Simulation summary

| formula | space group | system | theory | remark | result | measured |
|---|---|---|---|---|---|---|
| Mn4BeSn7 | Imm2 | two widely spaced dopants | MACE-MPA-0 (machine-learned potential) | - | pair interaction energy E_int (negative values indicate attraction) -0.078 eV | - |
| Zn3S2Se | P2_1 | - | DFT-r2SCAN | - | lattice parameter a 3.870 Å; unit-cell parameter b 6.353 Å; unit cell dimension c 10.24 Å | - |
| LaTaN2O | Pmc2_1 | P_N center (6-fold site), site fraction 1/16 | vdW-DF-cx | - | theoretical widest gap in the density of states around EF 0.967 eV; theoretical E_gap (HOMO-LUMO) 0.967 eV | undoped LaTaN2O (perovskite): optical gap 2.0 eV (powder, 298 K, diffuse reflectance onset) |
| Ni3Si | Pm-3m | Sb substituting for Si, 1 in 8 | DFT-PBEsol | - | substitution energy 1.67 eV | - |
| (110) Sc3Ru2Al surface | P4/mmm | film 9.1 angstroms in thickness | SOGGA | - | WF 4.00 eV | - |
| Ca3Ag2Ge4 | C2/m | (010) surface, 4.4 Å film | DFT-r2SCAN | - | surface energy γ 0.89 J/m² | - |
| (001) Fe4PdNi7 surface | P-1 | film 6.1 angstroms in thickness | DFT-HSE06 | doubtful: it includes the strain energy of another functional's geometry | surface energy γ 2.01 J/m² | - |
| Mn3Co3Si2 | R3m | - | DFT-HSE06 | doubtful: it includes the strain energy of another functional's geometry | formation energy -0.26 eV per atom | - |
| (110) Ir4Co surface | I4/m | film 4.2 angstroms in thickness | DFT-PBEsol | - | ⟨dNN⟩ 2.523 Å; height difference between the highest and lowest nuclei in the film 2.965 Å; smallest interatomic separation 2.510 Å | - |
| (001) MnAu2Ag6 surface | C2/m | film 12.1 angstroms in thickness | PBEsol+DMFT | - | largest paramagnetic-state d-shell local moment at long times 3.831 μ_B; largest instantaneous d-shell magnetic moment 3.903 μ_B | - |
| potassium cuprate(III) (KCuO2) | - | thin film exposing the (100) face, about 9 Å thick, with cesium in place of the outermost potassium | DFT-HSE06 | - | theoretical Eg (direct) 3.111 eV | - |
| BaAu2GaGe | Cmme | Sn_Ga center, site fraction 1/6 | r2SCAN+SOC | - | electronic density of states near the Fermi level (within about 0.4 eV) 0.449 states/eV per atom | - |
| La2Cu6P3 | P-62m | - | PET-OMat-S (machine-learned potential) | - | K0 104 GPa | - |
| Sr2Rh2Ga3 | C2/m | Ni_Rh center, site fraction 1/8 | DFT-HSE06 | doubtful: the cells may differ in a second way, such as a distortion that only some of them made, so their differences needn't come from the stated change | electronic density of states near the Fermi level (within about 0.4 eV) 0.330 states/eV per atom | - |
| SnGe5N8 | I-4 | - | N12 | - | theoretical widest gap in the density of states around EF 1.434 eV; theoretical E_gap (HOMO-LUMO) 1.434 eV | - |
| Cu4Al4S4Te3Se | Pm | - | DFT-r2SCAN | - | average volume per atom 22.0 Å³/atom | - |
| Cr2Ir | Fd-3m | Cu_Cr center, site fraction 1/16 | DFT-r2SCAN | - | substitution energy 0.97 eV | - |
| LuPdSn | P31m | neutral Lu interstitial, 27-atom cell, from the pure elements | DFT-PBEsol | - | formation energy 4.04 eV | - |
| Sn4GeSi7 | Cm | neutral V_Sn center (site 4 of 4), cell size N_atoms = 36 | MS-B86bl | - | electronic density of states near the Fermi level (within about 0.4 eV) 0.101 states/eV per atom | - |
| La2OS2 | Ibam | N_O center, site fraction 1/6 | GW (G0W0 from r2SCAN) | doubtful | theoretical widest gap in the density of states around EF 0.925 eV | - |
| strontium dialuminate (SrAl4O7) | C2/c | Rb_Sr center, site fraction 1/4 | N12 | doubtful: it includes the strain energy of another functional's geometry | substitution energy 5.13 eV | - |
| BaIrO5 | P-1 | (001) surface, 13.2 Å film | DFT-PBEsol | - | WF 4.80 eV | - |
| Rh2AsSb | P2_1/c | Bi_As center, 25% Bi doping | DFT-r2SCAN | - | electronic density of states near the Fermi level (within about 0.4 eV) 0.436 states/eV per atom | - |
| (100) Cs2IrCl4Br2 surface | I4/mmm | film 7.4 angstroms in thickness | DFT-HSE06 | doubtful: the cells may be in different spin or electronic states, so their differences needn't come from the stated change | VBM depth below vacuum 6.97 eV | - |
| Y8S7 | I4/mmm | neutral S vacancy (site 3 of 3), 30-atom cell, S-rich | DFT-HSE06 | doubtful: it includes the strain energy of another functional's geometry | formation energy 4.30 eV | - |
| Ag2CuSnSe4 | I-4 | - | HSEsol | - | theoretical electronic band gap 0.00 eV | - |
| PtSSe | Pm | - | HSE06+D3 | - | theoretical electronic band gap 0.68 eV | - |
| Ti5C4N | R-3m | P_N center, site fraction 1/4 | SG4 | doubtful: it includes the strain energy of another functional's geometry | substitution energy 3.25 eV | - |
| Mg5VRh6 | Cmmm | - | r2SCAN+rVV10 | doubtful: it includes the strain energy of another functional's geometry | formation energy -0.52 eV per atom | - |
| Na2TlAs | P21/m | (010) surface, 6.8 Å film | HISS+SOC | - | theoretical electronic band gap 0.99 eV | - |
| NbSn2Se5S | Cm | - | PET-OMAD-S (machine-learned potential) | doubtful: it includes the strain energy of another functional's geometry | formation energy -0.49 eV per atom | - |
| gamma′-TaCo3 | - | Pt_Ta center, site fraction 1/8 | DFT-PBEsol | doubtful: the cell isn't fully relaxed | substitution energy 2.32 eV | - |